First-principles data

We ran r2SCAN on Ag on Si's site in RuSi (Pm-3m) (rich limits set by the pure elements or spontaneous vacancies, ignoring other compounds) (remark: not checked against measurements; may not be converged with the cell's size) and found that its solution energy (Ru-rich, Ag from bulk Ag) is 1.93 eV and its solution energy (Si-rich, Ag from bulk Ag) is 2.20 eV.
We ran PBEsol on Mn3 on θ-TaN(0001) terminated by a full NH layer in place of the next N (adsorption only, no surface reaction) (remark: the same calculation in r2SCAN+rVV10 missed its lab check; rests on an intact structure that is metastable against reacting with the surface; an idealized termination) and found that its energy of the heaped or upright form less the flat-lying form is 1.06 eV.